Calculated properties

| crystal | space group | case | method | result |
|---|---|---|---|---|
| Mg2Ti3O8 | P63mc, hexagonal | Al interstitial | the study of a defect (r2SCAN, against HSE06's band edges, with one trapped carrier's self-interaction removed) | defect formation enthalpy at mid-gap E_F under the growth conditions most favourable to the defect -3.83 eV; midgap interstitial formation energy E_form relative to the elemental phase -6.35 eV |
| Cu2Al2TeS3 | C2, monoclinic | Se interstitial | the study of a defect (r2SCAN, against HSE06's band edges) | defect formation enthalpy at mid-gap E_F under the growth conditions most favourable to the defect 2.61 eV; midgap interstitial formation energy E_form relative to the elemental phase 1.93 eV |
| geikielite (MgTiO3) | - | Bi atom occupying a Ti lattice site | the study of a defect (r2SCAN, against HSE06's band edges) | defect formation enthalpy at mid-gap E_F under the growth conditions most favourable to the defect 1.49 eV |
| moganite (SiO2) | - | Cu interstitial | the study of a defect (r2SCAN, against HSE06's band edges) | defect formation enthalpy at mid-gap E_F under the growth conditions most favourable to the defect 2.32 eV; midgap interstitial formation energy E_form relative to the elemental phase 2.32 eV |
| wurtzite-stannite Cu2MgSiS4 | - | C interstitial | the study of a defect (r2SCAN, against HSE06's band edges) | defect formation enthalpy at mid-gap E_F under the growth conditions most favourable to the defect 3.59 eV; midgap interstitial formation energy E_form relative to the elemental phase 3.59 eV |
| ordered Hg0.25Zn0.75O | Pmn21, orthorhombic | Cu atom occupying a Zn lattice site | the study of a defect (r2SCAN, against HSE06's band edges) | defect formation enthalpy at mid-gap E_F under the growth conditions most favourable to the defect 0.51 eV; defect formation energy at mid-gap on the lowest-energy site under the most favorable growth conditions 0.42 eV |
| BaSr3O4 | Pm-3m | Na on Sr's site | the study of a defect (r2SCAN, against HSE06's band edges, with one trapped carrier's self-interaction removed) | defect formation enthalpy at mid-gap E_F under the growth conditions most favourable to the defect -0.96 eV; defect formation energy at mid-gap on the lowest-energy site under the most favorable growth conditions -0.96 eV |
| SrCaZn2As3 | C2/m, monoclinic | Se interstitial | the study of a defect (r2SCAN, against HSE06's band edges) | defect formation enthalpy at mid-gap E_F under the growth conditions most favourable to the defect 3.05 eV; midgap interstitial formation energy E_form relative to the elemental phase 0.85 eV |
| FePS | P21/c | Co on Fe's site | the study of a defect (r2SCAN, against HSE06's band edges) | defect formation enthalpy at mid-gap E_F under the growth conditions most favourable to the defect 0.05 eV |
| brookite TiO2 | - | Li interstitial | the study of a defect (r2SCAN, against HSE06's band edges, with one trapped carrier's self-interaction removed) | defect formation enthalpy at mid-gap E_F under the growth conditions most favourable to the defect -1.15 eV; midgap interstitial formation energy E_form relative to the elemental phase -2.93 eV |
| beta-Y2Si2O7 | - | Ca interstitial | the study of a defect (r2SCAN, against HSE06's band edges) | defect formation enthalpy at mid-gap E_F under the growth conditions most favourable to the defect 1.58 eV; midgap interstitial formation energy E_form relative to the elemental phase -1.06 eV |
| Sb2Se2S | R-3m | Cr on Sb's site | the study of a defect (r2SCAN+rVV10, against HSE06's band edges) | defect formation enthalpy at mid-gap E_F under the growth conditions most favourable to the defect 0.35 eV |
| Hf7SiO16 | P1, triclinic | Fe interstitial | the study of a defect (r2SCAN, against HSE06's band edges) | defect formation enthalpy at mid-gap E_F under the growth conditions most favourable to the defect 2.10 eV; midgap interstitial formation energy E_form relative to the elemental phase 2.10 eV |
| Lu2Mo4O15 | P21/c, monoclinic | N interstitial | the study of a defect (r2SCAN, against HSE06's band edges) | defect formation enthalpy at mid-gap E_F under the growth conditions most favourable to the defect 4.22 eV; midgap interstitial formation energy E_form relative to the elemental phase 3.19 eV |
| monoclinic fergusonite LuNbO4 | - | Pb atom occupying a Lu lattice site | the study of a defect (r2SCAN, against HSE06's band edges) | defect formation enthalpy at mid-gap E_F under the growth conditions most favourable to the defect 1.09 eV |
| chalcopyrite-type ZnGeP2 | - | Sb atom occupying a Ge lattice site | the study of a defect (r2SCAN, against HSE06's band edges) | defect formation enthalpy at mid-gap E_F under the growth conditions most favourable to the defect 1.29 eV |
| BeCdGe2As4 | I-4, tetragonal | H interstitial | the study of a defect (r2SCAN, against HSE06's band edges) | defect formation enthalpy at mid-gap E_F under the growth conditions most favourable to the defect 1.81 eV |
| ordered In0.75Ga0.25Sb | P-43m, cubic | Pd interstitial | the study of a defect (r2SCAN+rVV10, against HSE06's band edges) | defect formation enthalpy at mid-gap E_F under the growth conditions most favourable to the defect 1.38 eV |
| AlSiCN | P3m1, trigonal | Mn interstitial | the study of a defect (r2SCAN, against HSE06's band edges) | defect formation enthalpy at mid-gap E_F under the growth conditions most favourable to the defect 5.84 eV; midgap interstitial formation energy E_form relative to the elemental phase 5.60 eV |
| Ge | - | substitutional Ni | the study of a defect (r2SCAN, against HSE06's band edges) | defect formation enthalpy at mid-gap E_F under the growth conditions most favourable to the defect 1.54 eV |
| InAl2As3 | Cc, monoclinic | Ni atom occupying an In lattice site | the study of a defect (r2SCAN+rVV10, against HSE06's band edges) | defect formation enthalpy at mid-gap E_F under the growth conditions most favourable to the defect 1.50 eV; defect formation energy at mid-gap on the lowest-energy site under the most favorable growth conditions 1.50 eV |
| Cd3ZnTe4 | I-42m | Ge on Te's site | the study of a defect (r2SCAN+rVV10, against HSE06's band edges) | defect formation enthalpy at mid-gap E_F under the growth conditions most favourable to the defect 1.98 eV; defect formation energy at mid-gap on the lowest-energy site under the most favorable growth conditions 1.98 eV |
| InGa2AlO6 | C2/c, monoclinic | Be interstitial | the study of a defect (r2SCAN, against HSE06's band edges) | defect formation enthalpy at mid-gap E_F under the growth conditions most favourable to the defect -0.38 eV; midgap interstitial formation energy E_form relative to the elemental phase -3.38 eV |
| SrEr2O4 | Pnma, orthorhombic | vacancy on the Sr sublattice | the study of a defect (r2SCAN, against HSE06's band edges, with one trapped carrier's self-interaction removed) | defect formation enthalpy at mid-gap E_F under the growth conditions most favourable to the defect -0.23 eV |